Simulation summary

TiCo4Ga3 (space group I4/mmm), (100) surface by DFT-r2SCAN => E_vac − E_F 4.7 eV
tetragonal PtO (101) by DFT-r2SCAN => E_vac − E_F 5.6 eV